Simulation summary

r2SCAN+rVV10 predicts that a surface Hf atom (bonded to 6 O, and to N of the adsorbate; 1.5 Å below the adsorbate-free surface's top heavy atom; one of 2 alike) beside intact adsorbed Mo(NtBu)2(NMe2)2 on hydroxylated m-HfO₂(1̄11) with terminal and bridging OH coverages of 2.3 and 2.3 nm⁻² (coverage 0.57 × 10¹⁴ cm⁻²) has a Hf-O bond length (min) of 2.05 Å, a longest Hf–O bond length of 2.21 Å and a distance from surface Hf to the bonded N atom of the adsorbate of 2.35 Å.